crystal; space group; functional; energy of formation [eV per atom]
MgSb₄O₈; P-1, No. 2; MACE-MPA-0 (machine-learned potential); -1.6